Calculated properties

With GGA-PBEsol, we obtain for LuAP (LuAlO<sub>3</sub>) in #167 an energy of formation of -3.37 eV per atom.